r²SCAN gives a slab cut parallel to the (0001) plane of NbCo₃ (about 14 Å thick) a DOS near E_F (about ±0.2 eV) of 0.469 states/eV per atom, an electron spin polarization in an energy window around E_F of -48.42 % and a largest on-site spin moment of 1.441 Bohr magnetons.
rVV10 gives W substituting for Ti in L12 TiIr3 in Pm-3m (1 in 8) a DOS near E_F (about ±0.4 eV) of 0.653 states/eV per atom.
GGA-PBEsol predicts that MgZrPtPd in F4̄3m has a K_0 of 151 GPa.
r²SCAN predicts that niobium substituting for aluminum (Nb_Al) in purple plague (AuAl₂) (1 in 16) has a lattice parameter along the a axis of 6.035 Å, an average of the 4 shortest interatomic distances from the doping site of 2.632 Å and a ΔV/V (per-atom volumes) of 1.213 %.
GGA-PBEsol gives Co₂PtSi₂ in P4/mbm an elastic stiffness c33 of 426.1 GPa, an elastic stiffness c44 of 70.66 GPa, a ν_H of 0.339, an isotropic aggregate V_P of 5.859 km/s, a transverse wave speed c_T in a polycrystalline solid of 2.891 km/s and an elastic Debye temperature θ_D of 427.1 K.
r²SCAN gives a neutral Ti vacancy (next to 6 Se) in Hf3Ti2S2Se8 in P3m1 (45-atom cell) a calculated occupied-unoccupied gap of 0.155 eV.
PET-MAD-S 1.6 (machine-learned potential) predicts that a neutral silver vacancy (V_Ag) in RuAg₂Zn₅ in Fmmm (32-atom cell, from the pure elements) has a ΔE_f of 0.53 eV.
GGA-PBEsol predicts that magnesium substituting for chromium (Mg_Cr) in β-CrAsO₄ (1 in 8) has a total spin moment per cell of 20 Bohr magnetons and a largest on-site spin moment of 2.405 Bohr magnetons.
GGA-PBEsol gives a (112̄0) slab of NiSnBi in R3̄m (4.2 Å film) (remark: doubtful) a DOS near E_F (about ±0.2 eV) of 0.397 states/eV per atom.
DFT-LDA predicts that LuYO₄ in Cm has a hole effective mass (harmonic mean over directions) of 2.000 mₑ.
GGA-PBEsol predicts that Tb₂Mo₃Si₄ in P2₁/c has a DOS near E_F (about ±0.4 eV) of 1.679 states/eV per atom, an electron spin polarization in an energy window around E_F of -72.55 % and a largest on-site spin moment of 5.950 Bohr magnetons.
PBEsol+DMFT gives NiAlNO in P4/nmm a largest lasting magnetic moment of any d shell in the paramagnetic regime of 0.198 Bohr magnetons, a highest instantaneous on-site magnetic moment of the d electrons of 1.173 Bohr magnetons and a quasiparticle mass renormalization of 1.406.
r²SCAN gives CdO in R3m a calculated occupied-unoccupied gap of 0.123 eV.
HISS gives a (110) slab of ordered Sn₀.₅Ge₀.₅O₂ in I4₁md (9.2 Å film) (remark: doubtful: it includes the strain energy of another functional's geometry) a specific surface energy of 1.21 J m-2.
HSE predicts that a (010) slab of Sc₃FeC₄ in Immm (8.6 Å film) has a net magnetic moment μ of 0.39 μ_B/atom.
r²SCAN predicts that the (001) surface of Ni2SnAs in Pmmn (19.5 Å film) has a specific surface energy of 1.09 J m-2.
PBEsol+D3 gives InGa4Bi in P6/mmm (remark: doubtful: it includes the strain energy of another functional's geometry) a ΔH_f of 0.06 eV per atom.
GGA-PBEsol gives KNaSr₂Br₆ in R3 a K_0 of 19 GPa.
PBEsol+DMFT gives TiCo₇ in Fm3̄m a largest lasting magnetic moment of any d shell in the paramagnetic regime of 0.655 Bohr magnetons and a highest instantaneous on-site magnetic moment of the d electrons of 1.641 Bohr magnetons.
SevenNet-0 (machine-learned potential) gives Ti₂Co in Fd3̄m a ΔH_f of -0.35 eV per atom.
r²SCAN gives CsCuCdSe₂ in Cmme a ΔH_f of -0.84 eV per atom.
r2SCAN+rVV10 gives a neutral zinc self-interstitial (Znᵢ) in Sr₃Zn₈Ga₃ in P1̄ (28-atom cell, from the pure elements) a ΔE_f of -0.27 eV.
r²SCAN gives potassium substituting for barium (K_Ba) in Ba₂HfTaO₆ in Fm3̄m (1 in 8) a ΔE_sub of 0.56 eV.
optB86b-vdW predicts that HfGeO4 in I41/amd has an electron effective mass m* of 0.46 mₑ.